formula; space group; case; theory; result; experiment
CoGeTi; P-62m; -; DFT-LDA; "DOS near EF (about ±0.2 eV) 0.926 states/eV per atom; largest atomic spin magnetic moment 0.000 Bohr magnetons"; -
TiHfNi; Fmmm; -; GGA-PBEsol; "DOS near EF (about ±0.2 eV) 1.170 states/eV per atom; Hill-averaged shear modulus GH 24.54 GPa; VRH Young's modulus 69.73 GPa; direction-averaged ωp 2.576 eV; ρ × λ (directional average) 16.34 10⁻¹⁶ Ω m²; Hill-averaged Poisson ratio 0.420"; -
AgLaZnIn2; I-4m2; -; GGA-PBEsol; "DOS near EF (about ±0.2 eV) 0.424 states/eV per atom; direction-averaged ωp 5.036 eV; free-carrier plasma energy in the ab plane 4.789 eV; Drude ħω_p (c-axis component) 5.496 eV; ρ × λ (directional average) 15.32 10⁻¹⁶ Ω m²; bulk resistivity × MFP, basal plane 16.89 10⁻¹⁶ Ω m²"; -
C2SbSc4Sn; P-6m2; -; r2SCAN+D3(BJ)-ATM+SOC; DOS near EF (about ±0.2 eV) 0.344 states/eV per atom; -
PtRu; R-3m; in the PtCu lattice; HSE06 hybrid DFT; "DOS near EF (about ±0.2 eV) 0.886 states/eV per atom; average Fermi velocity 6.350 10⁵ m/s"; -
N4Nb2TiZr; Pmmm; in the ZrTiV2N4 lattice; AM05; DOS near EF (about ±0.2 eV) 0.412 states/eV per atom; -
Ag4P2Sr; R-3m; -; r2SCAN meta-GGA; DOS near EF (about ±0.2 eV) 0.072 states/eV per atom; -
S2SeTe3Zr3; Cm; pressure: 6 GPa; r2SCAN+rVV10; DOS near EF (about ±0.2 eV) 0.432 states/eV per atom; -
In4NAs3; Amm2; -2.25% biaxial strain in the (001) plane; DFT-LDA; DOS near EF (about ±0.2 eV) 0.152 states/eV per atom; -
Al3Cu2Pd; P4/mmm; -; OFR2; DOS near EF (about ±0.2 eV) 0.227 states/eV per atom; -
Ag2CaGe2; I4/mmm; under uniaxial strain of +2% in the [110] direction; HSE06 hybrid DFT; "DOS near EF (about ±0.2 eV) 0.263 states/eV per atom; elastic strain energy 1.296 meV/atom; uniaxial stress σ (positive in tension) 1.195 GPa"; -
HfLuZr2; Cmmm; -; GGA-PBEsol; "DOS near EF (about ±0.2 eV) 1.407 states/eV per atom; average Fermi velocity 3.882 10⁵ m/s; Hill-averaged shear modulus GH 39.66 GPa; VRH Young's modulus 103.0 GPa; direction-averaged ωp 5.465 eV; ρ × λ (directional average) 7.272 10⁻¹⁶ Ω m²"; -
CuMnZn6; P4/mmm; under biaxial strain of +2% in the (001) plane, other dimensions fixed; HSE06 hybrid DFT; "DOS near EF (about ±0.2 eV) 0.231 states/eV per atom; spin polarization near EF -10.61 %; largest atomic spin magnetic moment 4.278 Bohr magnetons; elastic strain energy 6.239 meV/atom; mean in-plane stress (negative in compression) 3.199 GPa"; -
Bi2PSbTl4; I-4; -; HSE06 hybrid DFT; DOS near EF (about ±0.2 eV) 0.078 states/eV per atom; -
Ga2PtSiSr; I4mm; in the SrPtAl2Si lattice; HISS; DOS near EF (about ±0.2 eV) 0.294 states/eV per atom; -
MoPt4; I4/m; -0.5% biaxial strain parallel to (001); GGA-PBEsol; "DOS near EF (about ±0.2 eV) 0.902 states/eV per atom; elastic strain energy 0.962 meV/atom; mean in-plane stress (negative in compression) -2.070 GPa"; -
NbO; Pm-3m; under biaxial strain of +3% in the (110) plane, other dimensions fixed; DFT-LDA; "DOS near EF (about ±0.2 eV) 0.415 states/eV per atom; elastic strain energy 39.80 meV/atom; mean in-plane stress (negative in compression) 16.91 GPa"; -
AsGa2In3N4; R3m; +2.25% [0001] uniaxial strain, lateral dimensions fixed; r2SCAN meta-GGA; "DOS near EF (about ±0.2 eV) 0.052 states/eV per atom; elastic strain energy 5.738 meV/atom; uniaxial stress σ (positive in tension) 5.118 GPa"; -
Cu2Sb-type AlGeMn; -; under uniaxial strain of +2% in the [001] direction; GGA-PBEsol; "DOS near EF (about ±0.2 eV) 0.532 states/eV per atom; spin polarization near EF -25.57 %; largest atomic spin magnetic moment 1.944 Bohr magnetons; elastic strain energy 3.816 meV/atom; uniaxial stress σ (positive in tension) 4.109 GPa"; unstrained AlGeMn (Cu2Sb type, P4/nmm): ordered moment 1.7 μB (for Mn, M(I) site)
Ru7Ti; Fmm2; -; HSE06 hybrid DFT; DOS near EF (about ±0.2 eV) 0.705 states/eV per atom; -
Sr3PdAs4; Immm; +2.4% biaxial strain in the (001) plane; rev-vdW-DF2; "DOS near EF (about ±0.2 eV) 0.290 states/eV per atom; elastic strain energy 7.789 meV/atom; mean in-plane stress (negative in compression) 1.927 GPa"; -
Cr3Si-type Mo3Sn; -; -1.6% biaxial strain parallel to (110); r2SCAN+SOC; "DOS near EF (about ±0.2 eV) 0.556 states/eV per atom; elastic strain energy 10.87 meV/atom; mean in-plane stress (negative in compression) -6.705 GPa"; -
AlAsC2Hf4; P-6m2; -; GGA-PBEsol; "DOS near EF (about ±0.2 eV) 0.436 states/eV per atom; Hill-averaged shear modulus GH 100.2 GPa; VRH Young's modulus 247.4 GPa; elastic modulus C11 269.1 GPa; elastic modulus C12 86.86 GPa; elastic modulus C13 103.9 GPa"; -
HfPt3Sc2; Immm; -; HISS; DOS near EF (about ±0.2 eV) 0.363 states/eV per atom; -
AgLa2Sn3; Cm; -; SG4; DOS near EF (about ±0.2 eV) 0.568 states/eV per atom; -
Cu3GaSc2; R-3m; -; HSE06 hybrid DFT; DOS near EF (about ±0.2 eV) 0.458 states/eV per atom; -
AuPd2Pt; P4/mmm; in the PtPd2Cu lattice; GGA-PBEsol; "DOS near EF (about ±0.2 eV) 1.137 states/eV per atom; average Fermi velocity 3.661 10⁵ m/s; direction-averaged ωp 7.493 eV; free-carrier plasma energy in the ab plane 7.583 eV; Drude ħω_p (c-axis component) 7.309 eV; ρ × λ (directional average) 5.355 10⁻¹⁶ Ω m²"; -
CuF2O2Pb2; I4/mmm; -; HSE06 hybrid DFT; DOS near EF (about ±0.2 eV) 0.093 states/eV per atom; -
CdO6PtSn2; Cmmm; pressure: 6 GPa; r2SCAN meta-GGA; DOS near EF (about ±0.2 eV) 0.055 states/eV per atom; -
CuLaNiY; Amm2; -; v2-sregTM; DOS near EF (about ±0.2 eV) 0.870 states/eV per atom; -
AuCaHg3; I4mm; -; DFT-LDA; DOS near EF (about ±0.2 eV) 0.454 states/eV per atom; -
Al4Co; I4/mmm; -; MS-B86bl; DOS near EF (about ±0.2 eV) 0.402 states/eV per atom; -